At the r2SCAN+U level, FeB2O4 (space group Pc) shows a heat of formation of -2.31 eV atom⁻¹.

According to r2SCAN+rVV10, hexagonal Cs₃OBr (space group P6₃/mmc) has a heat of formation of -1.58 eV atom⁻¹.

At the DFT (r2SCAN) level, Li2BaO2 (space group Pnma) shows a heat of formation of -2.21 eV atom⁻¹.

At the r2SCAN+rVV10 level, triclinic RuI₂F₄ (space group P1̄) shows a heat of formation of -1.35 eV atom⁻¹.

According to r2SCAN+rVV10, orthorhombic LiF·2H₂O (space group Pna2₁) has a heat of formation of -1.56 eV atom⁻¹.

At the r2SCAN+rVV10 level, PbCdIn2Te4 (space group C2) shows a heat of formation of -0.42 eV atom⁻¹.

At the DFT (r2SCAN) level, hexagonal MnKH₃ (space group P6₃/mmc) shows a heat of formation of -0.16 eV atom⁻¹.

According to DFT (PBE), Tl2Ta4O11 (space group R32) (no spin) has a heat of formation of -2.46 eV atom⁻¹.